First-principles data

a-Sc2O3, one Kr atom, most stable site in a single supercell, center 2.29 Å from the nearest unperturbed host atom, shortest guest–host distance d(Kr–Sc) = 2.64 Å
functional: PBE0-D3(BJ) on r2SCAN+rVV10 geometries
remark: not checked against measurements; a learned potential made the glass; bonds of the glass change
incorporation energy relative to the isolated gas species (negative if bound): 2.12 eV

In-Ga-Zn oxide (amorphous, 5:1:3 metal atomic ratio), O atom (of those within 4 Å) whose 1s level changes most at an O vacancy (charge +2)
functional: LAK with a full core hole on r2SCAN geometries
remark: such values missed their lab check; a learned potential made the glass; some sites aren't minima in HSE06; some sites include a lasting rearrangement of the glass
mean O K-edge XAS centroid shift over 27 sites, relative to the same atom in the defect-free structure: 0.00 eV
O K-edge XANES centroid shift vs. the same atom without the defect (min of 27 sites): -0.46 eV
O K-edge absorption centroid shift relative to the same atom without the defect, maximum over 27 sites: 0.59 eV
1σ spread in the O K-edge centroid shift across 27 sites: 0.25 eV
⟨ΔE_centroid⟩ (O K-edge XAS, same atom with defect minus without, mean over the 6 sites bonded to 2 In and 2 Zn): 0.01 eV
⟨ΔE_centroid⟩ (O K-edge XAS, same atom with defect minus without, mean over the 5 sites bonded to 3 In and 1 Zn): -0.12 eV

O2 adsorbed on Al/Cu-terminated θ-CuAl2(101)
functional: detailed balance with unit sticking on optB88-vdW//rev-vdW-DF2
remark: the same calculation in rev-vdW-DF2 missed its lab check on binding energies; some starts fell apart, so it may be short-lived
desorption rate constant at 200 °C, log10(k/s⁻¹): -17.2
desorption rate constant at 300 °C, log10(k/s⁻¹): -11.3
desorption rate constant at 400 °C, log10(k/s⁻¹): -7.2

α-AlF3(01-12) at its fivefold site, ligand transfer F* + AlCl(CH3)2 → Cl* + AlF(CH3)2, which hands Cl to a top Al atom (originally bonded to 5 F; already with 1 Cl in place of as many F), 1.92 nm² cell
functional: rev-vdW-DF2//r2SCAN+rVV10
remark: not checked against measurements; other bonds change too; the ligand ends on another atom
reaction energy from the separated reactants to the separated products: 0.25 eV

MgO(111) bearing 13.1 bridging OH per nm², band of the O-H stretch of hydrogen-bonded OH bonded to three Mg (the lower in wavenumber of 2 such; one mode per cell) at the reacting site after the step O-H* + Hf(NMe2)4 → O-Hf(NMe2)3* + HNMe2, 0.9 nm² surface cell
functional: r2SCAN+rVV10
remark: the product may have lower forms
average bond length for the stretching mode: 0.976 Å
Cartesian IFC between the bonded atoms in the bond direction: 41.6 eV/Å²
H···N hydrogen bond distance: 1.91 Å

reaction cyclo[CH(SiI)CHCHCHCH]* → cyclo[CH(Si)CHCHCHCH]* + I* on Si-terminated HfSi(210) (axes b < c < a)
functional: harmonic transition-state theory on RPBE//rev-vdW-DF2
log10 of the forward rate constant in s⁻¹ at 200 °C: 9.8
log10 of the forward rate constant in s⁻¹ at 300 °C: 10.2
log10 of the forward rate constant in s⁻¹ at 400 °C: 10.6
log10 of the reverse rate coefficient in s⁻¹ per surface site at 300 °C, for unit coverages of the reacting species: 11.5

decomposition of surface-bound SiH2Br2 to surface-bound SiH2Br and bromine adatom on Mo(111)
functional: optB88-vdW//rev-vdW-DF2
remark: not checked against measurements
reaction energy relative to isolated adsorbed species, without coadsorbate interactions: -2.85 eV

perovskite BaTiO3 with 1 Ga substituting for Ti and 1 H interstitial per 8 formula units, lowest-energy configuration found, zero stress, space group P1, pseudocubic axes with a ≤ b ≤ c
functional: PBEsol on r2SCAN+rVV10 geometries
remark: not checked against measurements
mean Born effective charge Z*aa of Ba: 2.77 e
mean barium dynamical effective charge along the b axis: 2.77 e
average Born effective charge of Ba along the c axis: 2.86 e
mean Born effective charge Z*aa of Ti: 6.54 e
mean titanium dynamical effective charge along the b axis: 5.92 e
average Born effective charge of Ti along the c axis: 5.68 e

Sn substituting for one Ru atom in the top layer of the Al/Ru-terminated RuAl(110) surface
functional: r2SCAN+rVV10 on rescaled rev-vdW-DF2 geometries
remark: the same calculation in rev-vdW-DF2 missed its lab check on pure metals; the slab may have a lower magnetic state
ΔE_sub for host + α-Sn(s) → Sn-substituted host + Ru(s): -1.10 eV
impurity segregation energy, E(this site) − E(same site type 4.2 Å deep): -2.38 eV

a single Mn adatom on Cu(110) under 3% of biaxial compression
functional: GGA-PBEsol
remark: not checked against measurements
lowest hopping diffusion barrier: 0.173 eV
hopping diffusion barrier along the second easiest direction: 1.195 eV
Ea for exchange with a surface atom: 0.148 eV

(0001) face of wurtzite-structure ZnO after hydroxylation, carrying 5.6 OH bridges per nm², C atom (bonded to O and 2 C, and to O of the surface) of intact adsorbed hexafluoroacetylacetone (enol), coverage = 0.92/nm2
functional: r2SCAN+rVV10
remark: the slab has an unscreened polarization field; a bond of the surface opens
internuclear distance of the carbon-oxygen bond: 1.47 Å
shortest C–C bond length: 1.51 Å
max. C-C bond distance: 1.55 Å
carbon–oxygen bond distance to the surface: 1.35 Å
perpendicular height above the outermost heavy atom of the adsorbate-free substrate: 1.3 Å

GaAlAs2 (P-4m2) with Se on 3.12% of the As sites (6.8×10²⁰ cm⁻³), ordered alloy, periodic array of neutral dopants, at the undoped r2SCAN lattice, no spin-orbit coupling
functional: r²SCAN
remark: not checked against measurements
VBM energy of the doped crystal relative to the pristine VBM, after alignment at the host cores: -0.069 eV
spectral weight retained by the valence band edge: 98 %
Se-projected weight of the valence-band edge: 1.5 %
ΔEC on doping (host-core aligned): -0.070 eV
retained spectral weight at the conduction band minimum (CBM): 97 %
projection of the CBM state onto Se: 2.1 %

rutile (titania), Co-on-Ti substitution (Co_{Ti}), charge +1, spin 1, about C1 symmetry, nucleus: O with 1 Co at 1.81 Å and 2 Ti at 2.21 to 2.23 Å, with the most spin, mean of 2 alike
functional: PBEsol on HSE06 geometries
remark: this charge is never the stable one
¹⁷O hyperfine coupling (Axx + Ayy + Azz)/3: -9.38 MHz
¹⁷O anisotropic HFCC A_aniso (A∥ = A_iso + 2A_aniso): -32.8 MHz
e²qQ/h for ¹⁷O: -2.06 MHz
integrated spin magnetization in the atom's Voronoi volume: 0.437 electrons

4H-silicon carbide, Pd-on-Si substitution (Pd_{Si}), 4H polytype, charge -1, spin 3/2, on the hexagonal site of Si, about C3v symmetry, nucleus: Si with 4 C at 1.87 to 1.89 Å, 6.18 Å from the atom with the most spin, mean of 3 alike
functional: r2SCAN on HSE06 geometries
remark: the isotropic part lacks core polarization
Fermi-contact hyperfine coupling a for silicon-29: -2.52 MHz
b(²⁹Si) (A∥ = a + 2b): -0.22 MHz

In-Ga-Zn oxide (amorphous, 1:1:2 metal atomic ratio), O atom (neighbours Ga at 1.83 Å (which has 4 O), In at 2.03 Å (4 O), In at 2.14 Å (6 O); 4.2 Å from the defect) at an O vacancy holding one H (charge 0; as H on metal; the missing O was bonded to 1 In and 2 Zn; nearest metals Zn at 1.7 Å, Zn at 2.0 Å, In at 2.3 Å, Zn at 3.0 Å and Zn at 3.1 Å)
functional: HSE06 on r2SCAN geometries
remark: not checked against measurements; a learned potential made the glass; this form is never the stable one in HSE06
A_iso(¹⁷O): -37.3 MHz
smallest-magnitude principal value of the ¹⁷O hyperfine tensor: -25.6 MHz
¹⁷O hyperfine tensor eigenvalue of second-largest magnitude: -26.0 MHz
¹⁷O hyperfine tensor eigenvalue of greatest magnitude: -60.4 MHz

reaction Hf(CH3O)(MeCp)2N* + H* → Hf(MeCp)2N* + CH3OH* on Hf/N-terminated HfN(100)
functional: optB88-vdW//rev-vdW-DF2
remark: the same calculation in rev-vdW-DF2 missed its lab check; a much lower path may exist
ETS − EIS, with the reactants adsorbed separately as the initial state: 2.89 eV

W/o-Hf0.5Zr0.5O2/W stack in short circuit ((001)-oriented Pca2_1 film, (110)-oriented metal), 8 cation planes thick, ordered alloy, bcc W strained to fit the film, abrupt single-domain model, polarization counted from cubic fluorite, with 1/2 O added and 1/2 H added for each outermost cation at its top interface, polarized away from the top interface
functional: TASK on r2SCAN+rVV10 geometries
remark: not checked against measurements
out-of-plane electric field Ez inside the film (negative if antiparallel to P): 2.2 MV/cm

hafnon (hafnium orthosilicate), F–Y defect pair (F_{O}–Y_{Hf}), charge +1, spin 1/2, about Cs symmetry, nucleus: Hf with 8 O at 2.04 to 2.27 Å, 2.27 Å from the atom with the most spin
functional: PBEsol on HSE06 geometries
remark: the isotropic part lacks core polarization
A_iso(¹⁷⁷Hf): -6.01 MHz
¹⁷⁷Hf anisotropic hyperfine parameter b (A∥ = a + 2b): -0.23 MHz

AlN(0001) covered with H, neutral As atom on N's site, 3/4-monolayer H on the top-layer atoms, 1.00 nm² in-plane cell
functional: r2SCAN+rVV10
mean length of the As atom's bonds to the host (in the sixth atomic layer): 2.38 Å

gaseous Ru(iPr-amd)(CO)2, name: dicarbonyl(N,N'-diisopropylacetamidinato)ruthenium
functional: ωB97M-V//ωB97X-D3(BJ)
remark: not checked against measurements; a ground state's spin is unsure
adiabatic IE: 6.90 eV

C2H6* on bixbyite Y2O3(111) fluorinated with 3.1 bridging F per nm², associative (non-dissociative) adsorption at 0.52 nm⁻²
functional: r2SCAN+rVV10
surface deformation energy: 0.01 eV
adsorbate strain energy (distortion/interaction analysis): 0.01 eV
interaction energy (E_int) of the distorted fragments, adsorbate and surface: -0.49 eV
dispersion component of the adsorption energy from the nonlocal correlation functional: -0.22 eV

Ga3AlP4 (P-43m), Ba on Al's site, an ordered alloy
functional: DD-RSH-CAM
remark: a charge may not be stable; a further charge may be stable; this method missed its lab check
maximum stable charge state: 1 e

a shorted capacitor of polar (Pca21) ZrO2 (001) between Mo(110) electrodes, 8 cation planes thick, bcc Mo strained to fit the film, abrupt single-domain model, polarization counted from cubic fluorite, with 1/2 N added for each outermost cation at its top interface, polarized toward the top interface
functional: PBEsol with a finer k-mesh on r2SCAN+rVV10 geometries
remark: not checked against measurements; includes any change in the interface's reconstruction
ΔE vs. the stoichiometric interface (ref. N2, 0 K, uncorrected): -1.93 eV per N added

Co (P63/mmc), randomly placed interstitial B atoms, 3.1 per 100 lattice sites, begun with parallel moments
functional: GGA-PBEsol
minimum B–B nearest-neighbor distance: 3.26 Å
minimum interatomic distance r_min for B-Co pairs: 1.86 Å
minimum Co–Co nearest-neighbor distance: 2.27 Å